According to DFT (PBEsol), the band of the skeletal bend at N bonded to two C, Hf and Si (mixed with the skeletal bend at Si bonded to N and three Si; Hf-N stretch of N bonded to two C, Hf and Si; one mode per cell) at the reacting site after the step Hf(NEtMe)4 → Hf(NEtMe)3* + NEtMe* on p(2×2) asymmetric-dimer phase of bare Si(100) (simulation cell of 1.2 nm²) (remark: not checked against measurements; the product may have lower forms) has an IR intensity per cell with the field normal to the surface of 0.1 km/mol.
According to rev-vdW-DF2, the band of the bend of OH bonded to Si (mixed with the Si-O stretch of OH bonded to Si; motion of the slab's own bonds; the higher in wavenumber of 2 such; one mode per cell) at the reacting site after the step O-H* + O-SiMe2(NMe2)* → (O)2SiMe2* + HNMe2 (earlier: SiMe2(NMe2)2 binds at O-H and loses NMe2 as HNMe2) on amorphous SiO₂ with 4.1 OH/nm² (simulation cell of 1.5 nm²) (remark: not checked against measurements; one small patch, and a learned potential made the glass; the product may have lower forms) has an IR intensity per cell with the field normal to the surface of 26 km/mol.